First-principles data

MACE-MPA-0 (machine-learned potential) run on tetragonal Ca3Ir4Sn4 (space group I-42m, no. 121), Sb at the Sn position, 1 out of 12 finished: energy of substitution = -0.02 eV
LDA run on Pb3Sn2HgTe6 (space group P-1), Bi substituting for Te (next to 3 Pb and 3 Sn), 1 in 18 (remark: doubtful: it includes the strain energy of another functional's geometry) finished: energy of substitution = 1.07 eV